[revTPSS] PdPtNi2Ge2Si2 (Pm) (remark: doubtful: it includes the strain energy of another functional's geometry): energy of mixing from PdNiGeSi and PtNiGeSi in the Pmn21 structure = 0.056 meV/atom